Au₂Cu₃ (0001) in R3̄m, slab thickness = 14.3 Å by HSE12 => work function 4.39 eV
CdSb₂ in I4₁22, point defect Si_Sb, 1 in every 16 substituted by PBEsol => density of states within about 0.4 eV of the Fermi level 0.398 states/eV per atom
LiCdInTe₃ in P1 by MACE-MPA-0 (machine-learned potential) => volume 34.5 Å³ per atom
IrRhZnSi in F4̄3m by PBEsol+DMFT => largest lasting moment of a d shell in the paramagnet 0.081 μB, largest instantaneous moment of a d shell 1.115 μB, mass enhancement of the quasiparticles 1.054
Sr₂MnO₃Cl in P4/nmm by r2SCAN+rVV10 => magnetic moment 0.57 μB per atom
La2Rh2Au in P2/m by r2SCAN-L => density of states within about 0.4 eV of the Fermi level 0.628 states/eV per atom
CrMnO₄ in Cmcm, point defect Fe_Cr, 1 in every 6 substituted by HSE06 (remark: not the ground state; doubtful: the cell isn't fully relaxed) => calculated widest gap near the Fermi level 1.518 eV, calculated gap between filled and empty levels 1.518 eV, net spin moment of the cell 32 μB, largest spin moment on one atom 4.274 μB
Sm2O2S in P-3m1 by PBEsol => density of states within about 0.4 eV of the Fermi level 2.766 states/eV per atom, spin polarisation near the Fermi level 100 %, largest spin moment on one atom 5.046 μB
NbWMo₂ (100) in Immm, slab thickness = 9.5 Å by HSE06 => work function 3.98 eV
CoNi3Al3 in Imm2, (110) surface, 10.5 Å film by r²SCAN => surface energy 1.45 J/m²
Y₃AuAl₃Si₂ in P31m, neutral point defect Siᵢ, calculated in a cell of 27 atoms by r²SCAN => largest shift of a host atom 0.954 Å
K2OsBr6 in C2/m, (001) surface, 11.9 Å film by r²SCAN => ionization energy 5.28 eV
Au3SnSb2 in I4/mmm, neutral Au vacancy (next to 5 Sb and 1 Sn), 30-atom cell, from the pure elements by LDA (remark: doubtful: it includes the strain energy of another functional's geometry) => formation energy 0.13 eV
PdAl₂ in Fm3̄m, point defect Co_Al, 1 in every 16 substituted by r²SCAN => density of states within about 0.4 eV of the Fermi level 0.399 states/eV per atom, spin polarisation near the Fermi level -5.78 %, net spin moment of the cell 2.019 μB, largest spin moment on one atom 2.042 μB
Hf2NiGe2 in C2/m by PBEsol => density of states within about 0.2 eV of the Fermi level 0.503 states/eV per atom, shear modulus (Hill average) 82.79 GPa, Young's modulus (Hill average) 212.3 GPa, Poisson's ratio (Hill average) 0.282, longitudinal speed of sound in a polycrystal 4.853 km/s, transverse speed of sound in a polycrystal 2.673 km/s
Na₂NiSnO₄ in P2/m, neutral point defect V_Na (site 2 of 2), relative to the pure elements, supercell of 32 atoms by r²SCAN => formation energy 3.02 eV
Sc₃GaO in P6₃/mmc by PBEsol => bulk modulus 98 GPa
Mo₄InGeC₂ (112̄0) in P6̄m2, slab thickness = 7.8 Å by HISS (remark: doubtful: it includes the strain energy of another functional's geometry) => surface energy 2.24 J/m²
Ir2NiO6 in P42/mnm, (100) surface, 6.6 Å film by r²SCAN => mean distance to the nearest neighbour 1.907 Å, distance between the film's outermost nuclei 6.380 Å, shortest distance between two atoms 1.854 Å
GaSiO₃ in P3̄1m by MACE-MPA-0 (machine-learned potential) => shear modulus (Hill average) 63.93 GPa, Young's modulus (Hill average) 162.8 GPa, elastic constant C11 260.1 GPa, elastic constant C12 94.28 GPa, elastic constant C13 52.79 GPa, elastic constant C33 184.4 GPa
Ti₄InGeN₂ in P6̄m2, point defect S_N, 1 in every 8 substituted by HSE06 => density of states within about 0.4 eV of the Fermi level 0.467 states/eV per atom
LiCoC₄O₄ in P4̄3m, point defect B_C, dopant: B, 25% by PBEsol => net spin moment of the cell 0.969 μB, largest spin moment on one atom 0.399 μB
Zr6In4AlGa in I4/mmm by LDA => density of states within about 0.4 eV of the Fermi level 0.713 states/eV per atom
H₂CuSe₂O₆ in P2₁/c by LC-ωPBE (remark: not the ground state; doubtful) => calculated widest gap near the Fermi level 8.733 eV